{"compound": "a Ge dangling bond (backed by three O) near the interface of GeO2 on Ge(110)", "system": "2.0 Å into the amorphous GeO2 from interface 2, total charge 0, reaction: Ge• + H2 → Ge-H + H", "method": "LC-ωPBE", "remark": "one path at one site in one model; not checked against measurements", "IS energy referenced to the separated reactants, neutral dangling bond and gas-phase H₂ [eV]": 0.02, "transition-state energy, ETS, with the bare neutral dangling bond and H₂ in the gas phase as the energy zero [eV]": 1.07, "formation energy of the final state from the neutral dangling bond and gas-phase H₂ [eV]": 0.94, "ΔE of reaction, isolated reactants to isolated products [eV]": 0.92}
{"compound": "SiO₂ on (001) silicon", "system": "Si dangling bond (backed by three Si, a centre of the Pb family) near the interface, 0.9 Å into the Si from interface 1, total charge 0, reaction: Si• + H2 → Si-H + H", "method": "HISS", "remark": "one path at one site in one model; the released atom ends up bonded, not free; the same calculation in HSE06 missed its lab check", "IS energy referenced to the separated reactants, neutral dangling bond and gas-phase H₂ [eV]": 0.16, "transition-state energy, ETS, with the bare neutral dangling bond and H₂ in the gas phase as the energy zero [eV]": 0.82}